{"formula": "In2Al5As4Bi3", "sg": "R3m", "case": "in the In2Al5As4Sb3 lattice", "xc": "r2SCAN", "mean distance to the nearest neighbour [Å]": 2.535, "mean distance from the Bi site to its 4 nearest neighbours [Å]": 2.718}
{"formula": "manganese aluminum (MnAl)", "sg": "Pm-3m", "case": "+1.6% biaxial (110) strain at constant perpendicular cell length", "xc": "r2SCAN", "mean distance to the nearest neighbour [Å]": 2.644, "shortest distance from Al to its first shell of neighbours [Å]": 2.644, "longest distance from Al to its first shell of neighbours [Å]": 2.672}